## adsorbate-free Ir (111) facet, surface Ir atom (bonded to 9 Ir, and to C of the adsorbate; 0.1 Å above the adsorbate-free surface's top heavy atom) beside intact adsorbed Ru(EtCp)2, adsorbed at an areal density of 0.98/nm²
r2SCAN ΔSCF on r2SCAN+rVV10 geometries results
remark: its lab check passed, but had no case like this; partly dissociated, with a bond stretched by over 18%; at best metastable, as a reacted form is lower
Ir 4f7/2 core-electron binding energy (CEBE) from E_F on a scale anchored to one measured line: 60.67 eV
Ir 4f7/2 binding energy shift relative to the substrate peak: -0.14 eV
initial-state term of ΔE_B(Ir 4f7/2) relative to the substrate line: -0.31 eV
Ir 4f7/2 final-state shift vs. the substrate line: 0.17 eV